optB88-vdW//r2SCAN+rVV10 predicts that the reaction Hf(NO3)4 → Hf(NO3)3* + NO3* at a full inhibitor layer of butanethiol (bound by BuSH + OH* → C4H9S* + H2O; 3.3 per nm²), less one molecule per cell, on amorphous HfO2 with 6.7 OH/nm² (slab cell with a surface area of 1.19 nm²) (remark: not checked against measurements; in the adsorbed product the ligand only bridges to the surface; one patch of a glass that a learned potential made) has a reaction energy to the adsorbed products, relative to the separated reactants of -1.41 eV.